Calculated properties

According to r²SCAN+rVV10, the band of the O-H stretch of hydrogen-bonded OH bonded to Si (one mode per cell) at the reacting site before the step O-HfCl3* + H2Se → O-HfCl2(SeH)* + HCl (earlier: HfCl4 binds at O-H and loses Cl as HCl) on Q³ α-cristobalite SiO₂(101) surface (4.9 SiOH nm⁻²) (1.6 nm² cell) (remark: such values missed their lab check in r2SCAN+rVV10) has a harmonic wavenumber of 3634 cm-1 and a harmonic wavenumber with D in place of H of 2647 cm-1.